formula	case	functional	remark	average bond length for the stretching mode [Å]
a-SiO₂ (4.1 OH/nm²)	band of the O-C stretch of CH3 bonded to O (mixed with the bend of OH bonded to Si; the highest in wavenumber of 3 such; one mode per cell) at the reacting site before the step O-H* + O-Hf(OMe)3* → (O)2Hf(OMe)2* + MeOH (earlier: Hf(OMe)4 monomer binds at O-H and loses OMe as MeOH), supercell cross-section 1.5 nm²	rev-vdW-DF2	one small patch, and a learned potential made the glass	1.406